DFT results

With r2SCAN, we obtain for interstitial Cl in amorphous In-Zn-O with an In/Zn atomic ratio of 2/1 (charge -1, as a chloride ion, with Cl bonded to Zn at 2.41 Å, Zn at 2.56 Å, In at 2.70 Å, In at 2.72 Å, In at 2.97 Å) (remark: a learned potential made the glass) a harmonic frequency of the defect's highest localized mode with the host clamped of 251 1/cm and a Bader partial charge on that chlorine of -0.68 e.
Calculations on a threefold-coordinated Si atom with one dangling bond and three Si neighbours, near the interface between Al2O3 and Si(001) (0.9 Å into the Si from interface 1, the upper (001) face of Si against Al2O3, total charge 0, reaction: Si• + HF → Si-F + H) with r2SCAN (remark: one path at one site in one model; the released atom ends up bonded, not free; more than one step, with one saddle converged; not checked against measurements) yield a reverse energy barrier of 0.43 eV.
With transition-state theory on RPBE//r2SCAN+rVV10, we obtain for the etch step (*O)2SiF(OH) + HF(g) + HF(g) → (*O)SiF2(OH) + *OH + HF(g) (HF breaking the Si-O back bond, with a second HF as the proton's relay) on OH-terminated a-SiO2, 4.1 OH/nm² (one Si at the site coordinated before the step to F at 1.59 Å and O at 1.59, 1.61 and 1.63 Å, 1.45 nm² simulation cell) (remark: r2SCAN+rVV10 missed its lab check on barriers; one patch of a glass that a learned potential made; one site of one small amorphous model; the reference surface relaxed to a lower form; the surface is metastable, as it has a lower form) a log10 of the rate constant (s⁻¹) from the adsorbed state at 25 °C of -4.8 and a log10 of the rate constant (s⁻¹) from the adsorbed state at 250 °C of 2.1.
With PBE0-D3(BJ) on r2SCAN+rVV10 geometries, we obtain for the reaction Si-OH + H2 → Si-H + H2O of one molecule with one Si-OH bond in amorphous SiO2 with one OH group to six Si (modelled as Si36O75H6) (at one 1.62 Å bond picked for a low transition state, with the attacked Si bonded to 4 O, and the leaving O to 1 H and 1 Si at an angle of 114° to the bond) (remark: not checked against measurements; the glass is a bond-switching model) a reactant complex energy with respect to the isolated molecule and the empty glass of -0.14 eV.